{"formula": "fluorinated monoclinic ZrO2(001), with 7.5 bridging F per nm²", "case": "etch step HCl(g) → Cl (on 1 Zr) + H (on 1 O) (HCl splitting its H-Cl bond, starting over Zr and O), 1.07 nm² cell", "xc": "r2SCAN+rVV10", "remark": "charges from the smooth valence density", "Bader charge summed over all atoms from the incoming gas in the adsorbed-product configuration [e]": 0.02}